First-principles data

Crystal  Space group  System  Functional  Remark  Substitution energy [eV]
CsK2Sb  Fm-3m  radium dopant on a cesium site (RaCs), 1 out of 8  DFT-r2SCAN  doubtful  1.0
Pd2Si  P31m  Mn substituting for Pd (11-fold site), 1 in 18  DFT-HSE06  doubtful: it includes the strain energy of another functional's geometry  0.7
β-InSe  -  scandium dopant on an indium site (ScIn), 1 out of 16  r2SCAN+D3(BJ)  -  -1.4
GaBNP  Pmc2_1  germanium dopant on a boron site (GeB), 1 out of 8  DFT-HSE06  doubtful: it includes the strain energy of another functional's geometry  2.3
V6PtGa  Pm-3  tin dopant on a gallium site (Sn_Ga), 1 out of 4  DFT-r2SCAN  -  0.9
ordered Si0.5Ge0.5  Pnnm  arsenic dopant on a germanium site (AsGe), 1 out of 16  PET-OMAD-S (machine-learned potential)  -  0.4
Zr6B2CS3  P-1  Cl substituting for S (site 1 of 2), 1 in 9  DFT-PBEsol  -  1.0
In4Al2P3As3  P3m1  silicon dopant on an aluminum site (SiAl) (site 1 of 2), 1 out of 8  DFT-PBEsol  -  1.5
TiMoC  R3m  B substituting for C (site 2 of 2), 1 in 8  MS-PBEl  doubtful: it includes the strain energy of another functional's geometry  0.6
Ba2F5  Ibam  selenium dopant on a fluorine site (SeF) (site 2 of 3), 1 out of 20  DFT-PBEsol  -  -3.6
Cu2ZnGeTe4  I-42m  tin dopant on a copper site (SnCu), 1 out of 8  r2SCAN+SOC  doubtful: it includes the strain energy of another functional's geometry  1.7
Ti2Ni2Cu2InAl  P-4m2  tantalum dopant on a titanium site (TaTi) (14-fold site), 1 out of 8  BEEF-vdW  doubtful: it includes the strain energy of another functional's geometry  0.8